Computed values

We ran LAK on r²SCAN geometries on an O atom (bonded to 4 In; 2.92 Å from the defect) at an O vacancy holding two H (charge 0; as two H on metals; the missing O was bonded to 3 In and 1 Zn; nearest metals In at 2.1 Å, In at 2.3 Å, Zn at 2.3 Å, In at 2.4 Å and Zn at 2.9 Å) in amorphous InGaZnO4 (remark: such values missed their lab check; a learned potential made the glass; includes a lasting rearrangement of the glass) and found that its electric quadrupole coupling constant C_Q of the O-17 nucleus is 2.26 MHz.